According to spin-polarized r²SCAN+rVV10 on geometries relaxed without spin, a polar Pca2_1 Hf$_{0.5}$Zr$_{0.5}$O$_{2}$(001) slab between the Ti faces of two TiN(111) electrodes shorted together (8 cation planes thick, ordered alloy, rock-salt TiN strained to fit the film, abrupt single-domain model, polarization counted from cubic fluorite, with 1/2 F added for each outermost cation at its top interface, at the top electrode) (remark: the same calculation in r2SCAN+rVV10 missed its lab check; sensitive to spin; includes any change in the interface's bonding) has an electron barrier change ΔΦ$_{n}$ upon polarization switching (away from the electrode minus toward it) of -0.13 eV.